Calculations on the etch step (*N)SiF3 + HF(g) + NH3(g) → *NH + NH3(g) + SiF4(g) (HF breaking the last Si-N back bond, with NH3 as the proton's relay; once the site has reacted with 2 HF; the site also has a dative bond to *NH2) on amorphous Si$_{3}$N$_{4}$ functionalized with NH$_{2}$ (4.3/nm²) and NH (4.3/nm²) (initial d(Si–F) = 1.61, 1.61 and 1.63 Å, d(Si–N) = 1.73 and 2.15 Å at the reacting Si, 1.73 Å bond cleaved, 1.16 nm² supercell) with rev-vdW-DF2//r2SCAN+rVV10 (remark: r2SCAN+rVV10 missed its lab check on barriers; a higher saddle may lie on the way; its edge-sharing tetrahedra may be unusually reactive; one patch of a glass that a learned potential made; one site of one small amorphous model; the by-product is still bonded; the surface is metastable, as it has a lower form) yield a reverse barrier (from the adsorbed products) of 1.04 eV.